Computed values

## cubic W (wolfram) (Im-3m, #229), substitutional In (W site) at the mixed-character 1/2⟨111⟩ dislocation with 71° between line and Burgers vector, b = 1/2⟨111⟩, line direction ⟨111⟩, slip plane (110), defect spacing of 8.2 Å along the line
DFT-PBEsol results
In nearest-neighbour distance at the dislocation core: 2.76 angstrom
Löwdin atomic charge of In at the dislocation core: -0.77 e
distance r from the core center, most stable site: 2.3 angstrom
excess Voronoi cell volume at its preferred segregation site in the solute-free core: 13.0 %